First-principles data

1. bare wurtzite ZnO(10-10), reacted SiMe3Cl (split into C3H9Si (on O) and Cl (on Zn)), coverage 0.75 per nm²: r²SCAN on r²SCAN+rVV10 geometries (remark: other products may be lower) adsorbate-induced vacuum level shift relative to the adsorbate-free surface -0.22 eV
2. hydroxylated (-111) face of monoclinic-phase HfO$_2$ bearing 2.3 terminal and 2.3 bridging OH groups per square nanometer, reacted PCl3 (split into Cl2P (on Hf and O) and Cl (on Hf)), θ = 0.76 nm⁻²: r²SCAN on r²SCAN+rVV10 geometries (remark: other products may be lower) adsorbate-induced vacuum level shift relative to the adsorbate-free surface 0.44 eV